compound, space group, system, method, remark, isotropic ¹⁷O hyperfine constant A_iso [MHz], ¹⁷O dipolar hyperfine coupling T (A∥ = a_iso + 2T) [MHz], ¹⁷O quadrupolar coupling constant C_Q [MHz], Voronoi spin population of the atom [electrons]
beta-gallium oxide, "C2/m, No. 12", "vacancy-N pair (V(O)–N(O)), charge 0, spin 1/2, on the O site with 3 Ga at a mean 1.91 Å and the O site with 4 Ga at a mean 2.01 Å, about Cs symmetry, nucleus: O with 3 Ga at 1.84 to 1.95 Å, 1.85 Å from the atom with the most spin, mean of 2 alike", DD-PBE0 on HSE06 geometries, this charge is never the stable one, -51.7, -10.3, 6.69, 0.063